Calculations on orthorhombic Ga2AlAs2Sb (Imm2, no. 44) (-0.75% strain applied along the [100] axis) with DFT-r2SCAN yield an energy relative to the unstrained cell of 0.510 meV/atom and a uniaxial stress, positive in tension of -0.834 GPa.